{"compound": "Ag3CuNi2Sn2", "space_group": "P-4m2", "system": "+1.6% biaxial strain in the (001) plane", "method": "GGA-PBEsol", "remark": "doubtful", "E_strained − E_unstrained [meV per atom]": 1.539}